BiSnPS6 [R3], -1.5% biaxial strain in the (0001) plane by r2SCAN+D3(BJ) => a 6.158 angstrom, length of lattice vector c 17.75 angstrom, crystallographic density Dx 4.710 g cm⁻³, average nearest-neighbor distance ⟨dNN⟩ 2.339 angstrom, distance from sulfur to the closest atom in its first coordination shell 2.229 angstrom, first-shell S bond distance (max.) 2.274 angstrom
HfV2SiC4 [P3m1], at 4 GPa by r²SCAN => a 3.303 angstrom, length of lattice vector c 10.03 angstrom, crystallographic density Dx 6.247 g cm⁻³, average nearest-neighbor distance ⟨dNN⟩ 1.928 angstrom, distance from silicon to the closest atom in its first coordination shell 1.829 angstrom, first-shell Si bond distance (max.) 1.985 angstrom
GeSi6C3 [R3m], at 1.5 GPa by r2SCAN+rVV10 (remark: doubtful: the cell's symmetry or starting geometry may have kept it from a lower structure) => a 3.050 angstrom, length of lattice vector c 51.01 angstrom, crystallographic density Dx 3.360 g cm⁻³, average nearest-neighbor distance ⟨dNN⟩ 1.983 angstrom, distance from germanium to the closest atom in its first coordination shell 2.146 angstrom, first-shell Ge bond distance (max.) 2.146 angstrom
Mn4FeRu3Ni4Ga4 [P-43m] by r²SCAN => a 5.846 angstrom, crystallographic density Dx 9.078 g cm⁻³, average nearest-neighbor distance ⟨dNN⟩ 2.506 angstrom, distance from nickel to the closest atom in its first coordination shell 2.514 angstrom, first-shell Ni bond distance (max.) 2.923 angstrom